DFT results

Ca2Al6O11 (calcium aluminum oxide) (Pnnm, #58) by r2SCAN meta-GGA => computed direct band gap 5.04 eV
Ca9Bi2Te6 (calcium bismuth telluride) (P21/c, #14) by HSE06 hybrid DFT => computed direct band gap 1.62 eV
ordered InTe0.75Se0.25 (P2/c, #13) by r2SCAN+rVV10 => bulk elastic modulus 52 GPa
KPt2B (P4/mmm) by r2SCAN+rVV10 => computed band gap 0.00 eV
skutterudite Co2Ge3S3 (R-3) by r2SCAN meta-GGA => volumetric mass density 5.60 g/cm³, E_hull (compound itself excluded from the hull) -73 meV atom⁻¹, cohesive energy E_c 4.14 eV per atom; vs experiment: Co2Ge3S3 (R3): density = 5.54 g/cm³ (directly measured density)
B3AsP2 (Cmc21, #36) by r2SCAN+rVV10 => volumetric mass density 3.83 g/cm³, E_hull (compound itself excluded from the hull) 19 meV atom⁻¹, cohesive energy E_c 5.20 eV per atom
Rh2HfIn (I4/mmm), (100) surface by r2SCAN meta-GGA => surface energy 1.89 J/m2
Ni2Cu3Zn4Sn intermetallic (R3m, #160) by HSE06 hybrid DFT => net spin moment 0.00 μB per atom